Simulation summary

With r²SCAN, we obtain for the (116) surface of terbium rhodium silicide TbRh₂Si₂ (No. 139) an E_surf of 1.81 J/m².
Calculations on the (0001) surface of barium platinum germanide Ba₂PtGe₃ (No. 191) with r²SCAN yield an E_surf of 0.94 J/m².
Calculations on the (100) surface of cerium thorium oxide CeThO₄ (No. 123) with r2SCAN+rVV10 yield an E_surf of 1.38 J/m².
Calculations on Heusler SnPd₂Y (110) with r²SCAN yield an E_surf of 1.05 J/m².
Calculations on the (100) surface of cobalt sulfide Co₂S (No. 225) (no spin) with GGA-PBE yield an E_surf of 1.17 J/m².
Calculations on the (100) surface of scandium silver oxide Sc₃AgO (No. 221) with r²SCAN yield an E_surf of 1.34 J/m².
With r2SCAN+rVV10, we obtain for the (101̄2) surface of cadmium iodide CdI (No. 164) (remark: perhaps lowered by a distortion) an E_surf of 0.24 J/m².
Calculations on the (0001) surface of RbTa2AsS2 (P63/mmc) with r2SCAN+rVV10 yield an E_surf of 0.49 J/m².
Calculations on the (21̄1̄3) surface of lanthanum lutetium scandium oxide La₂LuScO₆ (No. 146) with r²SCAN yield an E_surf of 1.11 J/m².
With GGA-PBE, we obtain for intermetallic ThGa (110) (No. 62) an E_surf of 1.25 J/m².
With r2SCAN+rVV10, we obtain for the (110) surface of barium strontium antimonide BaSrSb (No. 139) an E_surf of 0.52 J/m².
Calculations on Mo₃B₂S₉ (0001) (No. 189) with r2SCAN+rVV10 yield an E_surf of 0.17 J/m².
Calculations on tetragonal bismuth oxide iodide (001) (No. 129) with r2SCAN+rVV10 yield an E_surf of 0.14 J/m².
Calculations on the (102) surface of thorium scandium germanide ThScGe₄ (No. 38) with r²SCAN yield an E_surf of 1.00 J/m².
With r²SCAN, we obtain for the (100) surface of SrNiSi (Pnma) (no spin) an E_surf of 0.90 J/m².
Calculations on intermetallic BaCu₂ (0001) (No. 191) with r²SCAN yield an E_surf of 0.81 J/m².
With r2SCAN+rVV10, we obtain for the (110) surface of CsBePSe4 (I-4) an E_surf of 0.26 J/m².
With r²SCAN, we obtain for the (0001) surface of yttrium copper indium phosphide YCu₂InP₂ (No. 164) (another cut) an E_surf of 0.27 J/m².
With r2SCAN+rVV10, we obtain for the (103) surface of barium iridium carbide Ba₃IrC (No. 71) (remark: perhaps lowered by a distortion) an E_surf of 0.37 J/m².
With r2SCAN+rVV10, we obtain for the (001) surface of lutetium ruthenium silicide LuRu₂Si₂ (No. 139) (another cut) an E_surf of 1.97 J/m².
With r²SCAN, we obtain for the (213̄1) surface of actinium gallium silicide AcGaSi (No. 187) an E_surf of 0.94 J/m².
With GGA-PBE, we obtain for intermetallic LaY₃ (221) (No. 221) an E_surf of 0.96 J/m².
Calculations on the (114) surface of Cs2YbI2Cl2 (I4/mmm) with r2SCAN+rVV10 (remark: perhaps lowered by a distortion) yield an E_surf of 0.42 J/m².
With r2SCAN+rVV10, we obtain for intermetallic Ni₃Ga₇ (110) (No. 229) (another cut, no spin) an E_surf of 1.54 J/m².